Computed values

We ran r²SCAN on r²SCAN+rVV10 geometries on a freestanding HfO₂ membrane with (001) faces and 6 cation layers, derived from the polar oIII polymorph (Pca2_1) (polar axis c, 1×2 cell, with 2 × (OH⁻ added on the positive face and H⁺ added on the negative face), doped with 1 La for Hf and 1 interstitial H per 52 Å² cell, dopants in the outermost cation layer at the polarization's positive face) (remark: the same calculation in r2SCAN+rVV10 missed its lab check; includes a lasting rearrangement of the host) and found that its segregation energy from the film's middle (negative if favorable) is -1.937 eV per La.